Q: What does r2SCAN+U+rVV10 give for Tc$_2$NiO$_8$ (space group P-3m1)?
A: The net spin moment is 0.18 μ_B/atom.

Task: estimate the r2SCAN+U result for MgCo$_5$P$_8$O$_{28}$ (space group P1).
Answer: net spin moment 0.00 μ_B/atom

Task: estimate the r²SCAN result for Ga$_4$Co$_8$Fe$_3$Sc (space group R-3m).
Answer: net spin moment 0.99 μ_B/atom

Q: What does r²SCAN give for La2Co3IrAs4 (space group P-4m2)?
A: The net spin moment is 0.00 μ_B/atom.